Crystal & Space group & Case & measured & Theory & Result \\
\hline
D022 VPt3 & I4/mmm, #139 & uniaxially strained by +1.5% along [110], zero transverse strain & unstrained VPt3 (phase not stated): ordered moment = 1 μB (for V, 1.7 K, atomically ordered) & PBEsol & DOS near E_F (about ±0.2 eV) 0.949 states/eV per atom; mean Fermi speed 2.994 10⁵ m/s; spin polarization near E_F 27.23 %; largest atomic spin magnetic moment 0.519 Bohr magnetons; strain-induced change in total energy 4.748 meV/atom; σ (uniaxial, tension positive) 6.812 GPa \\
Cd2Zn3SSe4 & Cm & - & - & PBEsol & speed of sound (shear waves, polycrystal) 2.074 km/s; Debye temperature Θ_D from the average sound velocity 240.8 K \\
tetragonal Mg2PdNi & P4/mmm, #123 & - & - & PBEsol+DMFT & max. long-lived d moment (PM state) 0.041 Bohr magnetons; maximum equal-time d-shell moment 0.842 Bohr magnetons; m*/m_band 1.108 \\
tetragonal ScAg2Si2 & I4/mmm, #139 & - & - & HSE06 & DOS near E_F (about ±0.2 eV) 0.199 states/eV per atom; VRH shear modulus G 46.31 GPa; Young's modulus (Voigt–Reuss–Hill average) 121.5 GPa; C11 150.7 GPa; C12 87.10 GPa; C13 77.72 GPa \\
tetragonal Al2BP3 & I-4m2, #119 & shear strain of +6.75% between the [001] and [110] directions & - & PET-OMat-S (machine-learned potential) & lattice thermal conductivity at 300 K, averaged over x, y and z 35.53 W/m-K; 300 K lattice thermal conductivity (LTC) transverse to the c axis 38.90 W/m-K; directionally averaged lattice thermal conductivity at 300 K without isotope scattering 35.77 W/m-K \\
rhombohedral ScAl2CNO & R-3m, #166 & -3% uniaxial deformation along [11-20] & - & r2SCAN+rVV10 & volume 10.9 A^3/atom \\
monoclinic W3Si2Ge4 & C2, #5 & - & - & LDA & calculated energy gap 0.00 eV \\
TaMn4Rh & F-43m & - & - & r2SCAN & lowest ω_opt(Γ) (< 0 if imaginary) 104.9 1/cm \\
monoclinic MgBeO2 & Cm, #8 & - & - & PBEsol & B_0 149 GPa \\
Ti6AlSb2 & P-62m & - & - & PBEsol & B_0 120 GPa \\
tetragonal W2SO5 & P4mm, #99 & - & - & AK13 & calculated direct band gap 1.158 eV \\
orthorhombic HfZr2C & Cmmm, #65 & - & - & PBEsol & volume 18.1 A^3/atom \\
monoclinic HfZrPt2Se4Te4 & Cm, #8 & - & - & SCAN+rVV10 & volume 25.7 A^3/atom \\
cubic LaSrMgIn & F-43m, #216 & - & - & PBEsol & Debye temperature Θ_D from the average sound velocity 219.5 K \\
trigonal In2GaNSb2 & P3m1, #156 & - & - & r2SCAN & volume 26.0 A^3/atom \\
orthorhombic Hf2ZrTa3Mn6 & Cmmm, #65 & - & - & PET-OMat-S (machine-learned potential) & lowest ω_opt(Γ) (< 0 if imaginary) 84.69 1/cm \\